AuBa₆Pt₂ [P3̄1m], (101̄0)-oriented surface, 6.8 Å thick layer / DFT (r2SCAN) / surface energy per unit area: 0.53 J/m2